Computed values

Q: What does PBEsol give for MgZnO₂ (P4̄m2, No. 115) (P = 4.5 GPa)?
A: The V/N is 11.5 Å³/atom.

Q: What does r2SCAN give for Pt2CuAl (P4/mmm)?
A: The V/N is 13.8 Å³/atom.

Q: What does rVV10 give for Tl₂Ga₂S₃Se (Cm, No. 8)?
A: The V/N is 27.0 Å³/atom.

Q: What does r2SCAN+rVV10 give for NbMoRuNi (P1̄, No. 2)?
A: The V/N is 14.1 Å³/atom.

Q: What does HSE06 give for Ca₄Sn₂SeO₇ (Pm, No. 6)?
A: The V/N is 14.6 Å³/atom.

Task: estimate the Stillinger-Weber (force field) result for HgZnTe₂ (I4̄2d, No. 122) (P = 4.5 GPa).
Answer: V/N 28.5 Å³/atom

Q: What does rVV10 give for TlTeH (P1̄, No. 2) (-0.8% (100) biaxial strain)?
A: The V/N is 29.5 Å³/atom.

Task: estimate the PBEsol result for Rb₄Li₂BiSb (Amm2, No. 38) (under uniaxial strain of +1.5% in the [001] direction).
Answer: V/N 39.4 Å³/atom